formula & symmetry & system & theory & remark & result \\
\hline
dissociation of gaseous AuCl(PF$_{3}$)⁺ into Au(PF$_{3}$) and Cl⁺ & - & - & ωB97M-V//ωB97X-D3(BJ) & not checked against measurements & E$_{diss}$ at 0 K 7.31 eV \\
zincblende SiGe & F-43m & F$_\text{i}$-H$_\text{i}$ pair, an ordered alloy, charge 0, C3v symmetry, local vibrational mode: the 2nd highest of 5, mainly a stretch of Si-F & r2SCAN & - & proportion of the vibrational mode's kinetic energy localised on the fluorine of the defect 0.60; kinetic energy fraction of the mode localized on a Si neighbor at 1.70 Å from the defect F 0.38; angle between ⟨111⟩ and the displacement of the defect F atom 0 degrees \\